{"formula": "Nb2IrPdSi2", "sg": "Pmc21", "case": "(010) surface, 14.6 Å film", "xc": "DFT-PBEsol", "work function φ [eV]": 4.52}
{"formula": "IrRhCoCu", "sg": "P3m1", "case": "(11-20) surface, 6.6 Å film", "xc": "DFT-PBEsol", "work function φ [eV]": 4.69}
{"formula": "vanadium tin selenide VSnSe₄", "sg": "C2/m, monoclinic", "case": "sheet, 2 layers", "xc": "EV93", "work function φ [eV]": 5.16}
{"formula": "Ti₂Te₂P", "sg": "R3̄m, rhombohedral", "case": "sheet, 2 layers", "xc": "r²SCAN+D3(BJ)", "work function φ [eV]": 5.03}
{"formula": "Ta3NbMo2", "sg": "P4/mmm", "case": "(110) surface, 9.1 Å film", "xc": "DFT-PBEsol", "work function φ [eV]": 4.66}
{"formula": "Mg3Ir2CuIn3", "sg": "P-62m", "case": "(10-10) surface, 13.2 Å film", "xc": "vdW-DF-cx", "work function φ [eV]": 3.85}
{"formula": "Mg-La-Pd compound Mg₂LaPd", "sg": "Cmcm, orthorhombic", "case": "(100) facet, 10.7 Å film", "xc": "DFT-HSE06", "work function φ [eV]": 3.18}
{"formula": "Cu₃AsTe₄(110) surface", "sg": "Pmn2₁, orthorhombic", "case": "10.9 Å film", "xc": "HISS", "work function φ [eV]": 5.78}
{"formula": "MgYPdAg", "sg": "F-43m", "case": "(110) surface, 21.6 Å film", "xc": "DFT (LDA)", "work function φ [eV]": 3.15}
{"formula": "Ta3Au2", "sg": "I4/mmm", "case": "(001) surface, 22.8 Å film", "xc": "HSE03", "work function φ [eV]": 4.92}
{"formula": "Y-Cu-Ga compound Y₂Cu₂Ga", "sg": "Immm, orthorhombic", "case": "(100) facet, 8.2 Å film", "xc": "DFT-HSE06", "work function φ [eV]": 3.54}
{"formula": "CdIn₂GeAs₄(100) surface", "sg": "I4̄2m, tetragonal", "case": "12.0 Å film", "xc": "PBEsol+D3", "work function φ [eV]": 3.83}
{"formula": "molybdenum cobalt nickel silicide Mo₂CoNiSi₂", "sg": "R3m, rhombohedral", "case": "(112̄0) facet, 7.7 Å film", "xc": "DFT-HSE06", "work function φ [eV]": 4.54}
{"formula": "ytterbium vanadium oxide YbVO₃", "sg": "Pnma, orthorhombic", "case": "(001) facet, 5.2 Å film", "xc": "DFT-PBEsol", "work function φ [eV]": 3.37}
{"formula": "ruthenium phosphide RuP₃", "sg": "P1̄, triclinic", "case": "(001) facet, 18.1 Å film", "xc": "DFT-r2SCAN", "work function φ [eV]": 5.23}
{"formula": "ScZrRuGa", "sg": "P4mm", "case": "(110) surface, 11.5 Å film", "xc": "DFT-HSE06", "work function φ [eV]": 4.25}
{"formula": "lanthanum gallium germanide La₃Ga₂Ge₄", "sg": "C2/m, monoclinic", "case": "(110) facet, 12.0 Å film", "xc": "HISS", "work function φ [eV]": 3.53}
{"formula": "AuCu3-type YSn₃(111) surface", "case": "5.4 Å film", "xc": "DFT-PBEsol", "work function φ [eV]": 3.89}
{"formula": "ordered Mg₀.₅Zn₀.₅La(110) surface", "sg": "Fm3̄m, cubic", "case": "8.0 Å film", "xc": "DFT-HSE06", "work function φ [eV]": 3.23}
{"formula": "cadmium mercury oxide Cd₂HgO₃", "sg": "R3̄m, rhombohedral", "case": "(101̄0) facet, 3.9 Å film", "xc": "HLE17", "remark": "doubtful: the run may have ended in a false, metastable or unconverged electronic or spin state", "work function φ [eV]": 5.84}
{"formula": "titanium tin nitride Ti₂SnN", "case": "(11-20) film, about 8 Å thick (on the ordered crystal's own axes), with Si for the outermost Sn", "xc": "DFT-PBEsol", "work function φ [eV]": 3.58}
{"formula": "CrB-type zirconium monosilicide(100) surface", "case": "9.3 Å film", "xc": "DFT-HSE06", "work function φ [eV]": 3.96}
{"formula": "hafnium platinum silicide HfPtSi₂", "sg": "Pmn2₁, orthorhombic", "case": "(010) facet, 17.1 Å film", "xc": "DFT (LDA)", "work function φ [eV]": 4.06}
{"formula": "cobalt nickel selenide CoNi₂Se₄", "sg": "C2/m, monoclinic", "case": "(010) facet, 9.0 Å film", "xc": "DFT-HSE06", "work function φ [eV]": 5.22}
{"formula": "Nb-Ni-Al compound NbNi₄Al₅", "sg": "P4/mmm, tetragonal", "case": "(110) facet, 8.1 Å film", "xc": "r²SCAN+rVV10", "work function φ [eV]": 4.69}
{"formula": "TaCoNi2", "case": "(100) film, about 7 Å thick, with Fe for the outermost Co", "xc": "DFT-HSE06", "remark": "doubtful", "work function φ [eV]": 4.45}
{"formula": "Ru-Fe-Ga compound Ru₄FeGa₅", "sg": "P4/mmm, tetragonal", "case": "(101) facet, 11.7 Å film", "xc": "N12", "work function φ [eV]": 3.81}
{"formula": "Ba-Au-Ga compound BaAuGa₂", "case": "(11-20) film, about 9 Å thick (on the ordered crystal's own axes)", "xc": "DFT-PBEsol", "work function φ [eV]": 3.13}
{"formula": "Co-Zn compound Co₄Zn", "sg": "I4/m, tetragonal", "case": "(101) facet, 8.9 Å film", "xc": "DFT-r2SCAN", "work function φ [eV]": 4.19}
{"formula": "YCo₂BGe", "case": "(100) film, about 7 Å thick (on the ordered crystal's own axes), with Pt for the outermost Co", "xc": "DFT-r2SCAN", "work function φ [eV]": 4.13}
{"formula": "GeBiSbTe₄", "case": "Pb_Bi in a sheet, 1 in 4", "xc": "DFT-r2SCAN", "remark": "doubtful: the k-mesh, or the interpolation on it, may be too coarse", "work function φ [eV]": 5.25}
{"formula": "IrInO4", "sg": "P2/c", "case": "(001) surface, 7.9 Å film", "xc": "DFT-r2SCAN", "work function φ [eV]": 5.91}